crystal & space group & case & functional & result \\
\hline
Ba2CaSeO6 & Fm-3m & - & HSE06 & cell parameter a 8.183 Å; crystallographic density D$_x$ 5.935 g/cm³; mean nearest-neighbour (NN) spacing 2.071 Å; separation of the closest pair of atoms 1.802 Å \\
cesium fluorosilicate & #225 & $\mathrm{In_{Si}}$ defect, 1 in 4 & r2SCAN & cell parameter a 8.954 Å; avg. dopant–NN distance (6 neighbors) 2.049 Å; relative change in mean atomic volume 2.344 % \\
Pd$_4$Ag$_3$Ga & #139 & - & r2SCAN & cell parameter a 4.209 Å; c-axis length 14.11 Å; crystallographic density D$_x$ 10.88 g/cm³; mean nearest-neighbour (NN) spacing 2.711 Å; separation of the closest pair of atoms 2.677 Å \\
CrAl & #227 & - & r2SCAN & cell parameter a 6.036 Å \\
MgCd$_4$Se$_5$ & #82 & $\mathrm{Br_{Se}}$ defect (next to 4 Cd), 1 in 15 & r2SCAN & cell parameter a 9.703 Å; c-axis length 6.139 Å; avg. dopant–NN distance (4 neighbors) 2.900 Å; relative change in mean atomic volume 2.131 % \\
RhPt$_6$Au & #123 & - & r2SCAN & cell parameter a 3.962 Å; c-axis length 7.848 Å \\
vanadium(III) fluoride & #221 & - & r2SCAN & cell parameter a 3.845 Å \\
GaAl$_3$PAs$_3$ & #38 & $\mathrm{Ge_{As}}$ defect (next to 4 Al), 1 in 18 & r2SCAN & cell parameter a 3.979 Å; lattice parameter b 7.976 Å; c-axis length 11.23 Å; avg. dopant–NN distance (4 neighbors) 2.432 Å; relative change in mean atomic volume 0.232 % \\